DFT results

## silicon (space group No. 227), ordered alloy formed by replacing 1 out of every 16 Si atoms with Al, neutral Si15Al cell of symmetry F-43m, in shear on (111) along [11-2], other stresses relaxed
PBEsol results
true shear stress (at 21% shear strain): 5.49 GPa
true shear stress (at 24.5% shear strain): 5.67 GPa
true shear stress (at 28% shear strain): 5.83 GPa
true shear stress (at 31.5% shear strain): 5.74 GPa
true shear stress (at 35% shear strain): 5.36 GPa

## aluminum nitride (space group No. 186), ordered alloy formed by replacing 1 out of every 8 Al atoms with Y, wurtzite structure, neutral Al7YN8 cell of symmetry P3m1, in shear on (10-10) along [-12-10], other stresses relaxed
RPBE results
true shear stress (at 21% shear strain): 11.9 GPa
true shear stress (at 24.5% shear strain): 12.4 GPa
true shear stress (at 28% shear strain): 11.9 GPa

## germanium (space group No. 227), under a constant hydrostatic pressure of 8 GPa, in shear on (111) along [11-2], other stresses relaxed, stress and strain counted from the hydrostatic state
RPBE results
true shear stress (at 21% shear strain): 4.47 GPa
true shear stress (at 24.5% shear strain): 4.32 GPa